First-principles data

When Ga4GeSb2Te (I-4) is calculated with DD-RSH-CAM with spin-orbit coupling, the calculated difference between the lowest direct and fundamental band gaps (E_dir − E_g) in DD-RSH-CAM is 0.00 eV.
We ran r2SCAN+rVV10 on RbHg2In4 (Cmmm) and found that its crystal density is 7.97 g/cm3, its energy relative to competing phases is 18 meV per atom, its E_coh per atom is 2.01 eV atom⁻¹ and its electronic DOS g(E_F) is 0.34 per eV per atom.
When FeIn2S4 (P-3m1) is calculated with r2SCAN+rVV10, the bulk modulus K is 40 GPa.
We ran DFT (r2SCAN) on the (310) surface of Ta4FeGa (P4/mcc) and found that its specific surface energy is 2.80 J/m².
When cubic Ti2C is calculated with anisotropic Eliashberg theory in r2SCAN, the r2SCAN superconducting critical temperature from the anisotropic Eliashberg equations with any spin–orbit coupling (SOC) correction applied is 0.0 K.
We ran DFT (r2SCAN) on Rb3BP2 (C2/c) and found that its crystal density is 2.79 g/cm3, its energy relative to competing phases is -132 meV per atom and its E_coh per atom is 3.08 eV atom⁻¹.
When HfZr4N4 (C2/m) is calculated with r2SCAN, at 300 K with vibrations, the r2SCAN volume at room temperature including vibrational effects is 13.45 Å³/atom.
We ran Boltzmann equation in the hybrid HSE06 on murdochite-type Ni6MnO8 (Fm-3m) and found that its wave-like tunneling fraction of κ_L at room temperature from the Boltzmann transport equation with HSE06 is 3.40 % and its HSE06-BTE average phonon linewidth normalized by frequency at room temperature is 1.79 %.
When Ba5Co5O14(0001) (P-3m1) is calculated with DFT (r2SCAN), the specific surface energy is 0.79 J/m².
We ran r2SCAN+rVV10 on CuHgSeCl (Pbam) and found that its formation energy per atom is -0.48 eV atom⁻¹.
When double perovskite Ca2FeWO6 (P21/c) (gap: own, wavelength: 500, thickness: 500) is calculated with r2SCAN+U with independent particles and r2SCAN+U's gap, the difference in optical absorption threshold between polarizations is 0.21 eV, the optical absorption coefficient α at 500 nm is 13.14 per μm, the photovoltaic efficiency limit for an absorber thickness of 500 nm is 19.0 % and the ion-clamped dielectric constant within the independent-particle approximation (IPA) is 5.12.
When ordered Ga0.5Al0.5N (Pna21) is calculated with hybrid DFT (HSE06) (remark: with a line 97% as strong at 583 cm⁻¹), the HSE06 frequency of the most intense IR mode is 610 cm^-1.